First-principles data

According to harmonic transition-state theory on r²SCAN+rVV10//rev-vdW-DF2, the reaction Mo(PF3)4* → Mo(PF3)3* + PF3* on Mo/N-terminated β-Mo2N(001) (remark: the same calculation in rev-vdW-DF2 missed its lab check on barriers) has a log10 k_fwd (s⁻¹) at 200 °C of 12.3, a log10 k_fwd (s⁻¹) at 300 °C of 12.4, a log10 k_fwd (s⁻¹) at 400 °C of 12.5 and a log10 of the reverse reaction rate per site in s⁻¹ at unit coverages and 300 °C of 11.2. According to ωB97M-V/C-PCM//B3LYP-D4, the wet-etch step in which HF in water breaks the Ga-As bond of the GaAs cluster model Ga(OH)2(H2O)-AsH2 (1 further explicit water, etchant at 1 mol/L, a path on which the metal first binds the new group) (remark: this method missed its lab check; in ωB97M-V/SMD it lies below a neighboring minimum, so is no barrier from that side; includes the metal's uptake of water; the metal may hold too few waters) has a free energy of the third transition state (Ga-As bond breaking) with respect to the isolated reactants at 25 °C of -2.6 kJ/mol.